Calculations on the band of the O-H stretch of hydrogen-bonded OH bonded to Mo (one mode per cell) at the reacting site after the step O-MoCl3(OH)* + H2O → O-MoCl2(OH)2* + HCl (earlier: MoCl5 binds at O-H and loses Cl as HCl, then H2O replaces the grafted group's Cl with OH, releasing HCl) on α-cristobalite SiO2(101) with 4.9 single silanols per nm² (1.6 nm² cell) with GGA-PBEsol (remark: the product may have lower forms) yield an average bond length for the stretching mode of 1.033 angstrom.